Formula  System  Theory  Remark  ¹⁷O quadrupole coupling C_Q (eQV_zz/h) [MHz]
a-InGaZnO4  O atom (bonded to 1 Ga and 2 Zn; 2.13 Å from the defect) at interstitial H (charge -1; as a hydroxyl; nearest metals Zn at 2.4 Å, Zn at 2.6 Å, In at 2.8 Å, In at 2.8 Å and In at 2.9 Å)  HSE06 on r2SCAN geometries  such values missed their lab check; a learned potential made the glass; it may ionize in a larger cell; metals trap two of the electrons, and in HSE06 such forms are almost never as stable as charge +1  5.11